Calculated properties

A Mg atom (bonded to 7 C, and to Ge of the surface) of intact adsorbed MgCp2 on clean Ge(100)-p(2×2) surface with asymmetric dimers (areal coverage of 0.78 per square nanometer) was studied in HSE06 ΔSCF on r²SCAN+rVV10 geometries (remark: its lab check passed, but had no case like this; partly dissociated, with a bond stretched by over 18%; its calibration, in a metal, may not carry over), where its core-level Mg 2p3/2 binding energy (from the vacuum level of the adsorbate-free surface, calibrated to one measured line) equals 55.29 eV.